Calculated properties

formula; system; functional; remark; result
H/Si(100)-(2×1) with one H at each end of every dimer; reaction Si-H* + TaCl5 → Si-Cl* + TaHCl4 (ligand's swap with surface hydrogen), 1.18 nm² cell; r²SCAN+rVV10; -; "ΔZPE (adsorbed reactants → transition state) -0.02 eV; ZPE correction to the TS energy (relative to separated reactants) -0.01 eV; vibrational zero-point contribution to the adsorption energy ΔE_ads in the pre-reaction complex 0.01 eV; vibrational zero-point energy of the separated products relative to the separated reactants 0.00 eV"
non-crystalline Si2N2O with functional groups at areal densities of 1.7 nm⁻² (NH2), 3.4 nm⁻² (OH) and 3.4 nm⁻² (NH); etch step (*NH)2(*O)SiF + HF(g) → (*NH)(*O)SiF2 + *NH2 (HF breaking the Si-N back bond), at the Si that starts bonded to F at 1.59, O at 1.64, N at 1.69 and N at 1.71 Å, whose 1.71 Å bond breaks, 1.18 nm² cell; r²SCAN+rVV10; "one patch of a glass that a learned potential made; one site of one small amorphous model; the surface is metastable, as it has a lower form"; "ZPE correction to Ea (adsorbed state → TS) 0.02 eV; ZPE(adsorbed reactant state) − ZPE(separated reactants) 0.05 eV"
amorphous-phase SiO2, θ(F) = 4.1 nm⁻²; "etch step (*O)SiF3 + CF3(g) → *O• + SiF3(CF3)(g) (CF3• breaking the last Si-O back bond, from the Si side; once the site has reacted with 1 HF), at a site where one Si atom starts bonded to F at 1.56, F at 1.56, F at 1.57, O at 1.60 Å, 1.45 nm² cell"; r²SCAN+rVV10; "one patch of a glass that a learned potential made; one site of one small amorphous model; the surface is metastable, as it has a lower form"; "ΔZPE of activation from the adsorbed state -0.04 eV; ZPE correction to the transition-state energy (vs. separated reactants) -0.02 eV; ZPE contribution to the adsorption energy of the unreacted adsorbed state 0.02 eV; difference in zero-point vibrational energy between the separated products and the separated reactants -0.03 eV"
ScF3(100) at its sixfold site; ligand transfer F* + SiCl4 → Cl* + SiFCl3, which hands Cl to a top Sc atom (originally bonded to 6 F), 1.62 nm² cell; r²SCAN+rVV10; -; "ΔZPE of activation from the adsorbed state 0.00 eV; ZPE correction to the transition-state energy (vs. separated reactants) 0.02 eV; ZPE contribution to the adsorption energy of the unreacted adsorbed state 0.02 eV; difference in zero-point vibrational energy between the separated products and the separated reactants 0.02 eV"